First-principles data

Crystal, Symmetry, Theory, Calculated Eg [eV]
C16H18ClNO, P-1, HSE06, 3.9